Computed values

HSE06 hybrid DFT gives Mg5ZnO6 in C2/m a computed smallest direct band-gap energy Eg,dir of 5.89 eV and a computed Eg (with SOC) of 5.50 eV.
In the lab, BaS (Pm-3m) shows a bulk modulus of 21.4 GPa (8-coordinate, high-pressure phase). r2SCAN+rVV10 predicts that BaS in Pm-3m has a K0 of 52 GPa.
Experimentally, GeAs (tetragonal high-pressure phase (distorted NaCl), quenched, I4mm) has a density of 6.1 g/cm³ (X-ray density). r2SCAN+rVV10 predicts that GeAs in R3m has a shear modulus μ of 25.5 GPa, a modulus of elasticity of 61.9 GPa, a Poisson ratio (ν) of 0.21, a crystallographic density Dx of 5.08 g/cm^3, a modulus of hydrostatic compression of 25.9 GPa and a universal anisotropic index of 4.1.
r2SCAN+rVV10 predicts that KHgTlTe in F-43m has an atomic volume of 32.7 Å3/atom.
r2SCAN meta-GGA predicts that MgPt6Sb in P4/mmm has a CIELAB lightness of 82, a CIE a* of -3, a CIELAB yellow-blue coordinate b* of 0.00 and a C* of 3.
r2SCAN meta-GGA predicts that SrNiRhAl5 in Imm2 has a real part ε1 of the complex permittivity for 633 nm light of -5.5 and an Im(ε) at 633 nm of 13.
r2SCAN meta-GGA predicts that LaBiRu2O7 in Imma has a DOS at the Fermi level of 0.20 per eV per atom.
r2SCAN meta-GGA predicts that Cr4ZnC2P in P-6m2 (remark: metallic, and in good metals electrons carry most of the heat) has a Pugh's ratio B/G of 1.72, a longitudinal wave speed cL of 6.06 km/s, a transverse speed of sound of 3.46 km/s, a Debye-averaged speed of sound of 3.85 km/s, a Debye temperature TD of 507 K and a minimum lattice thermal conductivity of 1.4 W m⁻¹ K⁻¹.
r2SCAN meta-GGA predicts that Y2Rh5P2 in P4/mmm has an unscreened Drude plasma frequency ħω_p of 3.64 eV, a minimum unscreened ħω_p over polarizations of 3.52 eV, a lowest plasmon frequency of 15.22 eV, a −ε′/ε″ (633 nm) of 0.04, a solar absorptivity of the opaque material of 40 % and a daylight transmission at 10 nm thickness of 21 %.
r2SCAN+U gives InGaTiF6 in C2 an indium electric field gradient (Vzz) of 9.33 ×10²¹ V/m², an asymmetry parameter of the electric field gradient at In of 0.55, a magnitude of CQ(In) of 174 MHz, a highest nuclear quadrupole resonance frequency of indium of 28.3 MHz, a gallium electric field gradient (Vzz) of -7.51 ×10²¹ V/m² and an asymmetry parameter of the electric field gradient at Ga of 0.30.
HSE06 hybrid DFT predicts that CaNi4Ir2 in I4/mmm has a computed band gap Eg of 0.00 eV.
r2SCAN meta-GGA predicts that K2TeOF4 in Cmcm has a NN Te–O separation of 1.79 Å, a NN Te–F separation of 2.08 Å and a NN K–F separation of 2.58 Å.